Relaxed structures from a DFT study of interstitial O at the threading edge (a-type) dislocation in SiC (P63mc)

They can include metastable forms and reference structures, such as a clean host or a free molecule. Learned potentials proposed many of the starting structures, and made any amorphous part.

The defect in the perfect supercell (C240OSi240, charge +2, net moment 1.7 μB), relaxed in r2SCAN:
481
Lattice="15.3883 -15.992 0 15.3883 15.992 0 0 0 10.0766" pbc="T T T"
Si 20 -7.999 0
Si 24.584 -5.398 0.009
Si 6.149 -5.327 0
Si 18.466 -5.327 0
Si 21.536 -5.339 0.005
Si 4.603 -2.667 0.002
Si 7.684 -2.663 0
Si 16.931 -2.663 0
Si 20.011 -2.667 0.002
Si 23.085 -2.679 0.009
Si 3.064 0.002 -0.001
Si 6.144 -0.001 0
Si 9.225 -0.002 0
Si 12.308 -0.003 0
Si 15.39 -0.002 0
Si 18.471 -0.002 0
Si 21.551 0.002 0
Si 7.686 2.658 0
Si 10.767 2.656 0.001
Si 13.848 2.656 0.001
Si 16.929 2.658 0
Si 6.146 5.32 0
Si 9.225 5.314 0.002
Si 12.308 5.312 0.003
Si 15.39 5.314 0.002
Si 18.469 5.32 0
Si 7.679 7.969 0.004
Si 10.763 7.963 0.007
Si 13.852 7.963 0.007
Si 16.936 7.969 0.004
Si 20.003 7.993 0
Si 12.307 10.594 0.013
Si 15.418 10.594 0.009
Si 18.467 10.653 0.005
Si 16.918 13.313 0.009
Si 26.022 -2.869 0.127
Si 13.981 13.124 0.127
C 27.696 -0.004 1.847
C 13.85 -13.305 1.868
C 16.919 -13.324 1.88
C 18.46 -10.661 1.884
C 12.307 -10.643 1.877
C 15.387 -10.647 1.879
C 7.689 -7.989 1.885
C 10.767 -7.984 1.882
C 13.847 -7.984 1.882
C 16.926 -7.989 1.885
C 20 -7.999 1.889
C 24.609 -5.356 1.9
C 6.149 -5.329 1.888
C 9.227 -5.324 1.886
C 12.307 -5.323 1.885
C 15.388 -5.324 1.886
C 18.466 -5.329 1.888
C 21.54 -5.337 1.893
C 4.607 -2.666 1.889
C 7.686 -2.664 1.887
C 10.767 -2.663 1.886
C 13.848 -2.663 1.886
C 16.929 -2.664 1.887
C 20.007 -2.666 1.889
C 23.082 -2.674 1.895
C 26.131 -2.71 1.948
C 3.066 -0.002 1.887
C 6.145 -0.002 1.888
C 9.226 -0.003 1.888
C 12.307 -0.003 1.888
C 15.389 -0.003 1.888
C 18.47 -0.002 1.888
C 21.549 -0.002 1.887
C 24.624 0.001 1.877
C 30.767 0.002 1.876
C 4.607 2.662 1.886
C 7.686 2.659 1.888
C 10.767 2.658 1.889
C 13.848 2.658 1.889
C 16.929 2.659 1.888
C 20.008 2.662 1.886
C 23.084 2.668 1.88
C 26.153 2.687 1.867
C 6.147 5.322 1.888
C 9.226 5.318 1.89
C 12.307 5.318 1.891
C 15.389 5.319 1.89
C 18.468 5.322 1.888
C 21.543 5.331 1.884
C 24.616 5.345 1.879
C 7.685 7.98 1.892
C 10.766 7.977 1.894
C 13.849 7.978 1.894
C 16.93 7.98 1.893
C 20.003 7.993 1.889
C 12.307 10.634 1.897
C 15.394 10.637 1.9
C 18.462 10.655 1.893
C 13.872 13.283 1.948
C 16.921 13.319 1.895
Si 15.381 -14.206 2.508
Si 13.847 -11.527 2.509
Si 16.921 -11.543 2.513
Si 9.229 -8.871 2.515
Si 12.307 -8.867 2.513
Si 15.386 -8.871 2.515
Si 18.46 -8.883 2.518
Si 21.534 -8.895 2.522
Si 7.689 -6.212 2.518
Si 10.768 -6.208 2.517
Si 13.847 -6.208 2.516
Si 16.925 -6.213 2.518
Si 19.999 -6.222 2.522
Si 23.068 -6.24 2.529
Si 6.149 -3.552 2.52
Si 18.466 -3.552 2.52
Si 21.537 -3.56 2.525
Si 9.227 -3.548 2.519
Si 12.307 -3.547 2.518
Si 15.388 -3.548 2.519
Si 1.532 -0.89 2.518
Si 4.608 -0.888 2.52
Si 7.686 -0.887 2.52
Si 10.767 -0.887 2.519
Si 13.848 -0.887 2.519
Si 16.929 -0.887 2.52
Si 20.007 -0.889 2.52
Si 23.083 -0.89 2.518
Si 26.149 -0.893 2.498
Si 29.242 -0.893 2.498
Si 3.068 1.778 2.516
Si 6.146 1.775 2.519
Si 9.226 1.774 2.52
Si 12.308 1.773 2.521
Si 15.389 1.774 2.52
Si 18.469 1.775 2.519
Si 21.547 1.778 2.516
Si 24.622 1.786 2.509
Si 27.696 1.808 2.488
Si 4.608 4.439 2.518
Si 7.686 4.435 2.521
Si 10.767 4.433 2.522
Si 13.848 4.433 2.522
Si 16.929 4.435 2.521
Si 20.007 4.439 2.518
Si 23.082 4.449 2.513
Si 26.157 4.465 2.508
Si 9.224 7.092 2.525
Si 12.307 7.091 2.526
Si 15.39 7.092 2.525
Si 18.469 7.097 2.522
Si 21.543 7.109 2.518
Si 10.762 9.748 2.531
Si 13.853 9.748 2.531
Si 16.934 9.752 2.529
Si 20.004 9.77 2.522
Si 18.466 12.433 2.525
Si 24.584 -3.589 2.56
Si 12.307 12.395 2.553
Si 15.418 12.404 2.56
C 15.379 -14.212 4.404
C 13.847 -11.53 4.399
C 16.92 -11.546 4.407
C 9.229 -8.872 4.407
C 12.307 -8.868 4.405
C 15.386 -8.872 4.407
C 18.461 -8.883 4.412
C 21.536 -8.892 4.415
C 7.689 -6.213 4.412
C 10.767 -6.208 4.41
C 13.847 -6.208 4.41
C 16.926 -6.213 4.412
C 20.002 -6.221 4.416
C 23.076 -6.232 4.421
C 6.147 -3.552 4.414
C 18.468 -3.552 4.414
C 21.544 -3.558 4.42
C 24.606 -3.573 4.434
C 9.226 -3.548 4.412
C 12.307 -3.547 4.411
C 15.388 -3.548 4.412
C 1.527 -0.893 4.413
C 4.606 -0.89 4.414
C 7.686 -0.888 4.413
C 10.767 -0.887 4.413
C 13.848 -0.887 4.413
C 16.929 -0.888 4.413
C 20.009 -0.89 4.414
C 23.087 -0.893 4.413
C 26.163 -0.891 4.39
C 29.229 -0.891 4.39
C 3.067 1.776 4.41
C 6.146 1.774 4.413
C 9.226 1.774 4.414
C 12.308 1.774 4.414
C 15.389 1.774 4.414
C 18.469 1.774 4.413
C 21.548 1.776 4.41
C 24.624 1.78 4.404
C 27.696 1.811 4.364
C 4.608 4.439 4.412
C 7.687 4.436 4.415
C 10.767 4.435 4.416
C 13.848 4.435 4.416
C 16.928 4.436 4.415
C 20.007 4.439 4.412
C 23.083 4.446 4.407
C 26.156 4.462 4.399
C 9.227 7.097 4.418
C 12.308 7.096 4.419
C 15.388 7.097 4.418
C 18.467 7.1 4.415
C 21.542 7.109 4.412
C 10.767 9.759 4.425
C 13.848 9.759 4.425
C 16.927 9.76 4.421
C 20.001 9.771 4.416
C 12.307 12.417 4.426
C 15.397 12.419 4.434
C 18.459 12.435 4.42
Si 13.847 -13.303 5.014
Si 16.92 -13.323 5.031
Si 18.46 -10.661 5.035
Si 12.307 -10.643 5.026
Si 15.386 -10.647 5.029
Si 7.69 -7.989 5.035
Si 10.768 -7.984 5.032
Si 13.847 -7.984 5.032
Si 16.925 -7.989 5.035
Si 19.999 -8 5.039
Si 6.15 -5.329 5.039
Si 9.228 -5.325 5.036
Si 12.307 -5.323 5.035
Si 15.387 -5.325 5.036
Si 18.464 -5.329 5.039
Si 21.539 -5.337 5.043
Si 4.61 -2.666 5.041
Si 7.687 -2.664 5.038
Si 10.767 -2.663 5.037
Si 13.848 -2.663 5.037
Si 16.928 -2.664 5.038
Si 20.005 -2.666 5.041
Si 23.076 -2.668 5.05
Si 26.15 -2.678 5.016
Si 3.069 0 5.036
Si 6.146 -0.002 5.038
Si 9.226 -0.003 5.038
Si 12.307 -0.003 5.039
Si 15.389 -0.003 5.038
Si 18.468 -0.002 5.038
Si 21.546 0 5.036
Si 24.624 0.001 5.027
Si 27.696 0.045 4.965
Si 30.768 0.001 5.027
Si 4.608 2.662 5.036
Si 7.686 2.659 5.039
Si 10.767 2.657 5.04
Si 13.848 2.657 5.04
Si 16.929 2.659 5.039
Si 20.007 2.662 5.036
Si 23.083 2.669 5.031
Si 26.157 2.688 5.014
Si 6.147 5.323 5.039
Si 9.226 5.319 5.041
Si 12.308 5.317 5.042
Si 15.389 5.319 5.041
Si 18.468 5.323 5.039
Si 21.544 5.331 5.035
Si 24.617 5.345 5.029
Si 7.686 7.982 5.043
Si 10.767 7.978 5.045
Si 13.848 7.978 5.045
Si 16.929 7.982 5.043
Si 20.004 7.992 5.039
Si 18.464 10.655 5.043
Si 13.853 13.314 5.016
Si 16.926 13.324 5.05
Si 24.612 -5.352 5.051
Si 12.307 10.639 5.052
Si 15.391 10.641 5.051
C 27.696 0.093 6.818
C 13.848 -13.292 6.901
C 16.919 -13.323 6.92
C 18.461 -10.659 6.923
C 12.307 -10.637 6.913
C 15.388 -10.642 6.916
C 7.688 -7.986 6.922
C 10.767 -7.981 6.92
C 13.848 -7.981 6.92
C 16.927 -7.986 6.922
C 20.002 -7.997 6.927
C 6.147 -5.327 6.926
C 9.226 -5.323 6.923
C 12.307 -5.321 6.923
C 15.388 -5.323 6.923
C 18.468 -5.327 6.926
C 21.544 -5.334 6.931
C 24.619 -5.342 6.936
C 4.603 -2.665 6.929
C 7.684 -2.663 6.926
C 10.766 -2.662 6.925
C 13.848 -2.662 6.925
C 16.93 -2.663 6.926
C 20.011 -2.665 6.929
C 23.092 -2.665 6.94
C 26.162 -2.673 6.906
C 3.065 -0.001 6.925
C 6.145 -0.002 6.926
C 9.226 -0.002 6.926
C 12.307 -0.002 6.926
C 15.389 -0.002 6.926
C 18.47 -0.002 6.926
C 21.55 -0.001 6.925
C 24.629 0.001 6.923
C 30.762 0.001 6.923
C 4.607 2.663 6.924
C 7.686 2.66 6.926
C 10.767 2.659 6.927
C 13.848 2.659 6.927
C 16.929 2.66 6.926
C 20.007 2.663 6.924
C 23.084 2.669 6.92
C 26.155 2.7 6.901
C 6.148 5.324 6.926
C 9.227 5.321 6.929
C 12.308 5.319 6.929
C 15.388 5.321 6.929
C 18.466 5.325 6.926
C 21.542 5.332 6.923
C 24.616 5.35 6.915
C 7.689 7.986 6.93
C 10.767 7.982 6.933
C 13.847 7.982 6.933
C 16.926 7.986 6.93
C 20.001 7.995 6.927
C 12.307 10.646 6.944
C 15.384 10.65 6.936
C 18.459 10.658 6.931
C 13.841 13.32 6.907
C 16.91 13.327 6.94
Si 27.695 -1.683 7.335
Si 12.307 -12.409 7.539
Si 15.39 -12.414 7.543
Si 10.766 -9.755 7.549
Si 13.848 -9.755 7.549
Si 26.153 0.933 7.52
Si 29.239 0.933 7.52
Si 24.614 3.578 7.543
Si 18.46 -12.437 7.553
Si 16.927 -9.762 7.552
Si 20 -9.776 7.557
Si 9.227 -7.099 7.554
Si 12.307 -7.097 7.553
Si 15.388 -7.099 7.554
Si 18.465 -7.104 7.557
Si 21.54 -7.114 7.561
Si 26.157 -4.457 7.559
Si 4.609 -4.443 7.56
Si 7.687 -4.44 7.557
Si 10.767 -4.438 7.556
Si 13.848 -4.438 7.556
Si 16.928 -4.44 7.557
Si 20.006 -4.443 7.56
Si 23.081 -4.45 7.563
Si 3.065 -1.776 7.559
Si 6.145 -1.778 7.558
Si 9.226 -1.778 7.558
Si 12.307 -1.778 7.557
Si 15.389 -1.778 7.558
Si 18.47 -1.778 7.558
Si 21.549 -1.776 7.559
Si 24.64 -1.779 7.554
Si 1.53 0.892 7.552
Si 4.606 0.886 7.556
Si 7.686 0.883 7.558
Si 10.767 0.882 7.559
Si 13.848 0.882 7.559
Si 16.929 0.883 7.558
Si 20.008 0.886 7.556
Si 23.085 0.892 7.552
Si 6.147 3.547 7.558
Si 9.226 3.543 7.559
Si 12.308 3.542 7.56
Si 15.389 3.543 7.559
Si 18.468 3.547 7.557
Si 21.543 3.555 7.553
Si 7.687 6.206 7.56
Si 10.767 6.201 7.562
Si 13.848 6.202 7.562
Si 16.928 6.206 7.56
Si 20.003 6.216 7.557
Si 23.076 6.23 7.552
Si 9.227 8.865 7.563
Si 12.307 8.86 7.565
Si 15.388 8.865 7.563
Si 18.463 8.878 7.561
Si 21.538 8.888 7.557
Si 13.846 11.535 7.559
Si 16.922 11.542 7.563
Si 15.363 14.213 7.554
C 27.696 -1.297 9.099
C 12.308 -12.399 9.436
C 15.403 -12.397 9.436
C 18.46 -12.438 9.447
C 10.765 -9.752 9.443
C 13.85 -9.752 9.443
C 16.932 -9.756 9.446
C 9.226 -7.097 9.448
C 12.307 -7.096 9.447
C 15.389 -7.097 9.448
C 10.767 -4.438 9.449
C 13.848 -4.438 9.449
C 1.522 0.884 9.446
C 23.093 0.884 9.446
C 26.125 0.988 9.423
C 29.268 0.99 9.422
C 21.543 3.554 9.447
C 24.601 3.594 9.437
C 23.072 6.236 9.446
C 20.001 -9.776 9.451
C 18.468 -7.102 9.451
C 21.541 -7.115 9.455
C 23.082 -4.455 9.459
C 26.126 -4.536 9.462
C 4.607 -4.442 9.454
C 7.686 -4.439 9.451
C 16.929 -4.439 9.451
C 20.007 -4.442 9.454
C 3.052 -1.778 9.454
C 6.14 -1.778 9.452
C 9.224 -1.778 9.451
C 12.307 -1.778 9.451
C 15.391 -1.778 9.451
C 18.475 -1.778 9.452
C 21.562 -1.778 9.454
C 24.689 -1.794 9.465
C 4.603 0.884 9.451
C 7.684 0.882 9.452
C 10.766 0.881 9.452
C 13.849 0.881 9.452
C 16.931 0.882 9.452
C 20.012 0.884 9.451
C 6.146 3.545 9.451
C 9.226 3.541 9.453
C 12.308 3.54 9.454
C 15.389 3.541 9.453
C 18.469 3.545 9.451
C 7.685 6.2 9.454
C 10.766 6.196 9.456
C 13.848 6.196 9.456
C 16.93 6.2 9.454
C 20.002 6.216 9.451
C 9.218 8.84 9.457
C 12.307 8.842 9.458
C 15.397 8.841 9.457
C 18.462 8.878 9.455
C 21.535 8.89 9.451
C 13.876 11.456 9.462
C 16.921 11.537 9.459
C 15.314 14.198 9.464
O 27.695 -2.454 9.879
Si 13.868 -13.251 10.059
Si 16.92 -13.318 10.068
Si 18.461 -10.658 10.073
Si 12.307 -10.628 10.065
Si 15.394 -10.631 10.068
Si 7.686 -7.983 10.074
Si 10.766 -7.978 10.071
Si 13.848 -7.978 10.071
Si 16.929 -7.983 10.074
Si 9.226 -5.322 10.075
Si 12.307 -5.321 10.074
Si 15.388 -5.322 10.075
Si 10.766 -2.662 10.075
Si 13.849 -2.662 10.075
Si 24.641 0.017 10.071
Si 30.751 0.018 10.071
Si 27.697 0.243 10.057
Si 4.607 2.662 10.075
Si 20.007 2.662 10.075
Si 23.083 2.673 10.068
Si 26.136 2.741 10.059
Si 21.542 5.334 10.073
Si 24.609 5.361 10.068

The defect in the perfect supercell (C240OSi240, charge -2), relaxed in r2SCAN:
481
Lattice="15.3883 -15.992 0 15.3883 15.992 0 0 0 10.0766" pbc="T T T"
Si 13.847 -13.331 0.006
Si 16.93 -13.331 0.006
Si 12.309 -10.663 -0.001
Si 15.389 -10.668 -0.001
Si 18.468 -10.663 -0.001
Si 6.148 -5.327 -0.001
Si 24.628 -5.327 -0.001
Si 4.613 -2.66 0.006
Si 7.692 -2.664 -0.001
Si 23.085 -2.664 -0.001
Si 26.164 -2.66 0.006
Si 10.776 7.997 -0.001
Si 20.001 7.997 -0.001
Si 12.317 10.662 0.006
Si 18.46 10.662 0.006
C 15.388 -15.988 1.871
C 13.848 -13.322 1.892
C 16.929 -13.322 1.892
C 12.309 -10.658 1.888
C 15.388 -10.66 1.888
C 18.467 -10.658 1.888
C 7.694 -7.995 1.887
C 10.771 -7.994 1.887
C 13.849 -7.995 1.887
C 16.927 -7.995 1.887
C 20.006 -7.994 1.887
C 6.156 -5.331 1.888
C 9.233 -5.33 1.887
C 12.311 -5.331 1.887
C 15.388 -5.331 1.887
C 18.466 -5.331 1.887
C 21.543 -5.33 1.887
C 24.621 -5.331 1.888
C 4.62 -2.666 1.892
C 7.697 -2.666 1.888
C 10.774 -2.666 1.887
C 13.85 -2.666 1.887
C 16.927 -2.666 1.887
C 20.003 -2.666 1.887
C 23.08 -2.666 1.888
C 26.157 -2.666 1.892
C 3.1 0.014 1.863
C 6.163 0.003 1.884
C 9.237 0 1.886
C 12.312 -0.002 1.886
C 15.388 -0.002 1.886
C 18.464 -0.002 1.886
C 21.54 0 1.886
C 24.614 0.003 1.884
C 27.677 0.013 1.863
C 4.623 2.671 1.884
C 7.698 2.667 1.886
C 10.773 2.663 1.886
C 13.85 2.662 1.886
C 16.927 2.662 1.886
C 20.003 2.663 1.886
C 23.079 2.667 1.886
C 26.154 2.671 1.884
C 6.158 5.334 1.886
C 9.234 5.33 1.887
C 12.31 5.326 1.886
C 15.389 5.325 1.886
C 18.467 5.326 1.886
C 21.543 5.33 1.887
C 24.619 5.334 1.886
C 7.695 7.997 1.887
C 10.771 7.994 1.888
C 13.848 7.988 1.884
C 16.929 7.988 1.884
C 20.006 7.994 1.888
C 15.389 10.635 1.863
C 12.309 10.658 1.892
C 18.468 10.658 1.892
C 13.847 13.325 1.871
C 16.931 13.325 1.871
Si 15.388 -14.228 2.536
Si 13.85 -11.555 2.523
Si 16.927 -11.555 2.523
Si 9.231 -8.883 2.518
Si 12.31 -8.886 2.518
Si 15.388 -8.888 2.519
Si 18.467 -8.886 2.518
Si 21.546 -8.883 2.518
Si 7.69 -6.217 2.519
Si 10.77 -6.219 2.518
Si 13.849 -6.221 2.518
Si 16.928 -6.221 2.518
Si 20.007 -6.219 2.518
Si 23.087 -6.217 2.518
Si 6.149 -3.551 2.523
Si 9.23 -3.553 2.518
Si 12.31 -3.555 2.518
Si 15.388 -3.555 2.518
Si 18.467 -3.555 2.518
Si 21.546 -3.553 2.518
Si 24.628 -3.551 2.523
Si 1.556 -0.878 2.495
Si 4.616 -0.886 2.518
Si 7.694 -0.888 2.518
Si 10.772 -0.889 2.518
Si 13.85 -0.89 2.517
Si 16.927 -0.89 2.517
Si 20.005 -0.889 2.518
Si 23.083 -0.888 2.517
Si 26.161 -0.886 2.518
Si 29.221 -0.879 2.494
Si 3.08 1.776 2.518
Si 6.155 1.777 2.517
Si 9.233 1.776 2.517
Si 12.311 1.776 2.517
Si 15.388 1.776 2.517
Si 18.466 1.776 2.517
Si 21.544 1.776 2.517
Si 24.622 1.777 2.517
Si 27.697 1.776 2.518
Si 4.618 4.443 2.518
Si 7.695 4.443 2.517
Si 10.772 4.441 2.517
Si 13.85 4.442 2.517
Si 16.927 4.442 2.517
Si 20.005 4.441 2.517
Si 23.082 4.442 2.517
Si 26.159 4.443 2.518
Si 9.236 7.109 2.518
Si 12.312 7.107 2.517
Si 15.389 7.108 2.517
Si 18.465 7.107 2.517
Si 21.541 7.109 2.518
Si 10.777 9.776 2.523
Si 13.852 9.772 2.518
Si 16.925 9.772 2.518
Si 20 9.776 2.523
Si 12.323 12.445 2.536
Si 15.389 12.419 2.495
Si 18.454 12.445 2.536
C 1.631 -0.835 4.331
C 29.146 -0.835 4.331
C 15.389 12.331 4.331
C 15.389 -14.223 4.42
C 13.848 -11.545 4.415
C 16.929 -11.545 4.415
C 9.232 -8.881 4.412
C 12.31 -8.88 4.413
C 15.388 -8.881 4.413
C 18.467 -8.88 4.413
C 21.545 -8.881 4.412
C 7.696 -6.219 4.413
C 10.773 -6.218 4.413
C 13.85 -6.218 4.412
C 16.927 -6.218 4.412
C 20.004 -6.217 4.412
C 23.081 -6.219 4.413
C 6.16 -3.554 4.415
C 9.237 -3.554 4.413
C 12.313 -3.554 4.412
C 15.388 -3.554 4.412
C 18.464 -3.554 4.412
C 21.54 -3.554 4.412
C 24.617 -3.554 4.415
C 4.641 -0.885 4.412
C 7.705 -0.889 4.412
C 10.776 -0.89 4.412
C 13.851 -0.89 4.412
C 16.926 -0.89 4.412
C 20 -0.889 4.412
C 23.072 -0.889 4.412
C 26.136 -0.885 4.412
C 3.093 1.797 4.412
C 6.161 1.78 4.412
C 9.236 1.776 4.412
C 12.312 1.775 4.412
C 15.388 1.774 4.412
C 18.465 1.775 4.412
C 21.541 1.776 4.412
C 24.616 1.78 4.412
C 27.684 1.797 4.412
C 7.696 4.443 4.412
C 10.771 4.438 4.412
C 13.849 4.438 4.412
C 16.928 4.438 4.412
C 20.006 4.438 4.412
C 23.081 4.443 4.412
C 4.622 4.452 4.412
C 26.155 4.452 4.412
C 9.232 7.106 4.412
C 12.306 7.097 4.412
C 15.389 7.1 4.412
C 18.471 7.097 4.412
C 21.545 7.105 4.413
C 13.841 9.75 4.412
C 16.936 9.75 4.412
C 10.77 9.769 4.415
C 20.007 9.769 4.415
C 12.318 12.442 4.42
C 18.459 12.443 4.42
Si 13.859 -13.339 5.035
Si 16.918 -13.339 5.035
Si 12.312 -10.662 5.036
Si 15.389 -10.665 5.037
Si 18.465 -10.662 5.036
Si 7.693 -7.994 5.036
Si 10.771 -7.995 5.036
Si 13.85 -7.997 5.036
Si 16.927 -7.997 5.036
Si 20.005 -7.995 5.036
Si 6.151 -5.328 5.037
Si 9.232 -5.33 5.036
Si 12.31 -5.331 5.036
Si 15.389 -5.332 5.036
Si 18.466 -5.331 5.036
Si 21.545 -5.33 5.036
Si 24.626 -5.328 5.037
Si 4.6 -2.667 5.035
Si 7.692 -2.666 5.036
Si 10.772 -2.666 5.036
Si 13.85 -2.667 5.036
Si 16.927 -2.667 5.036
Si 20.005 -2.666 5.036
Si 23.085 -2.666 5.036
Si 26.177 -2.667 5.035
Si 3.093 0.009 5.021
Si 6.161 -0.002 5.035
Si 9.235 -0.002 5.036
Si 12.311 -0.001 5.036
Si 15.388 -0.001 5.036
Si 18.465 -0.001 5.036
Si 21.542 -0.002 5.036
Si 24.616 -0.002 5.035
Si 27.684 0.009 5.021
Si 4.618 2.672 5.035
Si 7.694 2.665 5.035
Si 10.771 2.664 5.036
Si 13.849 2.665 5.036
Si 16.928 2.665 5.036
Si 20.006 2.664 5.036
Si 23.083 2.665 5.035
Si 26.16 2.672 5.035
Si 6.156 5.334 5.036
Si 9.232 5.331 5.036
Si 12.309 5.328 5.036
Si 15.388 5.33 5.035
Si 18.468 5.328 5.036
Si 21.544 5.331 5.036
Si 24.621 5.334 5.036
Si 7.696 7.998 5.036
Si 10.772 7.998 5.036
Si 13.845 7.992 5.035
Si 16.932 7.992 5.035
Si 20.005 7.998 5.036
Si 15.389 10.643 5.021
Si 12.318 10.676 5.035
Si 18.459 10.676 5.035
Si 13.935 13.376 5.078
Si 16.842 13.376 5.078
Si 15.389 15.894 5.078
O 15.389 14.215 5.699
C 13.835 -13.302 6.926
C 16.942 -13.302 6.926
C 12.305 -10.65 6.925
C 15.389 -10.655 6.927
C 18.472 -10.65 6.926
C 7.694 -7.996 6.925
C 10.77 -7.992 6.925
C 13.849 -7.993 6.926
C 16.928 -7.993 6.926
C 20.007 -7.992 6.925
C 6.159 -5.333 6.927
C 9.235 -5.33 6.925
C 12.311 -5.33 6.925
C 15.388 -5.33 6.925
C 18.465 -5.33 6.925
C 21.542 -5.33 6.925
C 24.618 -5.333 6.927
C 4.644 -2.665 6.926
C 7.706 -2.665 6.925
C 10.777 -2.666 6.925
C 13.851 -2.666 6.925
C 16.926 -2.666 6.925
C 20 -2.666 6.925
C 23.071 -2.665 6.925
C 26.133 -2.665 6.926
C 3.082 0.003 6.924
C 6.165 0.002 6.923
C 9.238 0 6.925
C 12.313 -0.001 6.925
C 15.388 -0.002 6.925
C 18.464 -0.002 6.925
C 21.539 0 6.925
C 24.612 0.002 6.923
C 27.695 0.003 6.923
C 4.624 2.673 6.923
C 7.698 2.666 6.924
C 10.774 2.663 6.925
C 13.85 2.662 6.925
C 16.927 2.662 6.925
C 20.003 2.663 6.925
C 23.079 2.666 6.924
C 26.154 2.673 6.923
C 6.159 5.334 6.925
C 9.233 5.328 6.925
C 12.31 5.325 6.925
C 15.389 5.325 6.924
C 18.467 5.325 6.925
C 21.544 5.327 6.925
C 24.618 5.334 6.925
C 7.694 7.996 6.925
C 10.767 7.986 6.925
C 13.847 7.986 6.923
C 16.93 7.986 6.923
C 20.01 7.986 6.925
C 12.298 10.637 6.926
C 18.479 10.637 6.926
C 15.389 10.656 6.924
C 15.389 -15.868 7.012
C 13.743 13.265 7.012
C 17.034 13.265 7.012
Si 4.614 0.887 7.548
Si 26.163 0.887 7.548
Si 15.389 8.887 7.548
Si 15.389 14.215 7.468
Si 12.308 -12.431 7.554
Si 15.388 -12.441 7.555
Si 18.469 -12.431 7.554
Si 10.77 -9.77 7.556
Si 13.849 -9.774 7.556
Si 16.928 -9.774 7.556
Si 20.007 -9.77 7.556
Si 9.231 -7.106 7.556
Si 12.31 -7.108 7.556
Si 15.388 -7.109 7.556
Si 18.467 -7.108 7.556
Si 21.546 -7.106 7.556
Si 4.613 -4.44 7.555
Si 7.692 -4.441 7.556
Si 10.771 -4.442 7.556
Si 13.849 -4.443 7.556
Si 16.927 -4.443 7.556
Si 20.006 -4.443 7.556
Si 23.084 -4.441 7.556
Si 26.164 -4.44 7.555
Si 3.101 -1.787 7.574
Si 6.162 -1.778 7.554
Si 9.236 -1.778 7.556
Si 12.312 -1.778 7.556
Si 15.388 -1.778 7.556
Si 18.465 -1.778 7.556
Si 21.541 -1.778 7.556
Si 24.615 -1.778 7.554
Si 27.677 -1.787 7.574
Si 1.542 0.914 7.574
Si 7.695 0.888 7.555
Si 10.772 0.888 7.556
Si 13.85 0.887 7.556
Si 16.927 0.887 7.556
Si 20.005 0.887 7.556
Si 23.082 0.888 7.555
Si 29.236 0.914 7.574
Si 6.156 3.554 7.555
Si 9.233 3.553 7.556
Si 12.311 3.553 7.556
Si 15.388 3.553 7.555
Si 18.466 3.553 7.556
Si 21.544 3.553 7.556
Si 24.621 3.554 7.555
Si 7.696 6.22 7.556
Si 10.771 6.217 7.556
Si 13.85 6.218 7.555
Si 16.927 6.218 7.555
Si 20.006 6.217 7.556
Si 23.081 6.22 7.556
Si 9.235 8.885 7.556
Si 12.307 8.879 7.554
Si 18.47 8.878 7.554
Si 21.542 8.885 7.556
Si 13.829 11.535 7.574
Si 16.948 11.535 7.574
C 4.632 0.897 9.441
C 7.702 0.89 9.45
C 23.075 0.89 9.45
C 26.145 0.897 9.441
C 15.388 3.549 9.45
C 6.162 3.559 9.45
C 24.615 3.558 9.45
C 13.849 6.211 9.45
C 16.928 6.211 9.45
C 15.389 8.867 9.441
C 15.389 14.216 9.437
C 12.306 -12.432 9.451
C 15.388 -12.438 9.453
C 18.471 -12.432 9.451
C 10.769 -9.77 9.451
C 13.849 -9.772 9.451
C 16.928 -9.772 9.451
C 20.008 -9.77 9.451
C 9.232 -7.106 9.451
C 12.31 -7.107 9.451
C 15.388 -7.107 9.451
C 18.467 -7.107 9.451
C 21.545 -7.106 9.451
C 4.615 -4.441 9.453
C 7.695 -4.442 9.451
C 10.772 -4.442 9.451
C 13.85 -4.443 9.451
C 16.927 -4.443 9.451
C 20.004 -4.442 9.451
C 23.082 -4.442 9.451
C 26.162 -4.441 9.453
C 3.094 -1.766 9.464
C 6.162 -1.775 9.451
C 9.237 -1.777 9.451
C 12.313 -1.778 9.451
C 15.388 -1.778 9.451
C 18.464 -1.778 9.451
C 21.54 -1.777 9.451
C 24.615 -1.775 9.451
C 27.683 -1.766 9.464
C 1.556 0.898 9.464
C 10.775 0.887 9.45
C 13.851 0.886 9.45
C 16.926 0.886 9.45
C 20.001 0.887 9.45
C 29.221 0.898 9.464
C 18.465 3.55 9.45
C 9.236 3.554 9.45
C 12.312 3.55 9.45
C 21.54 3.553 9.45
C 7.697 6.221 9.451
C 10.773 6.216 9.451
C 20.004 6.216 9.451
C 23.079 6.221 9.451
C 9.234 8.885 9.451
C 12.309 8.878 9.451
C 18.468 8.878 9.451
C 21.543 8.885 9.451
C 13.85 11.531 9.464
C 16.927 11.531 9.464
Si 7.69 -7.994 10.075
Si 10.769 -7.996 10.075
Si 13.849 -7.999 10.075
Si 16.928 -7.999 10.075
Si 20.008 -7.996 10.075
Si 9.229 -5.33 10.075
Si 12.309 -5.332 10.075
Si 15.388 -5.333 10.074
Si 18.468 -5.332 10.074
Si 21.548 -5.33 10.075
Si 10.771 -2.666 10.075
Si 13.849 -2.667 10.074
Si 16.927 -2.667 10.074
Si 20.006 -2.666 10.075
Si 3.09 0.008 10.072
Si 6.157 0.002 10.072
Si 9.234 0 10.074
Si 12.311 -0.001 10.074
Si 15.388 -0.001 10.074
Si 18.466 -0.001 10.074
Si 21.543 0 10.074
Si 24.62 0.002 10.072
Si 27.687 0.008 10.071
Si 4.62 2.666 10.072
Si 7.696 2.666 10.074
Si 10.773 2.664 10.074
Si 13.85 2.664 10.074
Si 16.927 2.664 10.074
Si 20.004 2.664 10.074
Si 23.081 2.666 10.074
Si 26.157 2.666 10.072
Si 6.159 5.332 10.074
Si 9.235 5.331 10.074
Si 12.312 5.329 10.074
Si 15.388 5.329 10.074
Si 18.465 5.329 10.074
Si 21.542 5.331 10.074
Si 24.618 5.332 10.074
Si 7.699 7.998 10.075
Si 13.851 7.994 10.072
Si 16.926 7.994 10.072
Si 15.389 10.647 10.072
Si 13.859 13.332 10.061
Si 16.918 13.332 10.061
Si 15.389 15.982 10.061
